First-principles data

substrate-free Hf0.5Zr0.5O2 film 6 cation layers thick, cut parallel to the (001) plane of the antipolar Pbca crystal, indexed on a 10.0 × 5.2 × 5.1 Å cell, Hf and Zr in alternate planes, bare, doped with 2 N for O and 1 O vacancy per 53 Å² cell, dopants in the outermost cation layer by r²SCAN+rVV10 (remark: not checked against measurements; includes a lasting rearrangement of the host) → N solution energy E_sol (NH3 as source, H2O as by-product) 2.599 eV per N, change in vacuum-level offset upon doping (face nearer the dopants minus far face) 0.29 eV